crystal, space group, method, calculated energy band gap [eV], experiment
palladium monosilicide, "C2/m, no. 12", HSE06 hybrid DFT, 0.00, "PdSi (B31, Pnma): band gap 0 eV (a metal, no gap)"